Calculated properties

Q: What does r2SCAN give for a (100) film of MnCoSn4 (about 10 Å thick, with In for the outermost Sn) (remark: doubtful)?
A: The work function is 3.9 eV.

Q: What does r2SCAN give for a (110)-oriented film of Y2NiZn (~10 Å thick, outermost Y replaced by Sc)?
A: The work function is 3.5 eV.

Q: What does r2SCAN+SOC give for the (11-20) surface of Hf2S (P-3m1) (10.3 Å film)?
A: The work function is 3.3 eV.

Task: estimate the LDA result for the (100) surface plane of Mg2LaPt2 (I4/mmm) (8.1 Å thick).
Answer: work function 3.7 eV

Task: estimate the r2SCAN result for the (0001) surface plane of Ru4Rh3 (P63/m) (6.4 Å thick).
Answer: work function 5.1 eV

Q: What does HSE06 give for a (100)-oriented film of CaScTaIr2 (~9 Å thick, outermost Ir replaced by Rh) (remark: doubtful)?
A: The work function is 3.4 eV.

Q: What does HSE06 give for the (101) surface plane of FeIr3Ga2 (P4/mmm) (11.4 Å thick)?
A: The work function is 4.5 eV.

Task: estimate the HSE12s result for the (11-20) surface of Mn4AuC2As (P-6m2) (4.4 Å film) (remark: doubtful).
Answer: work function 4.6 eV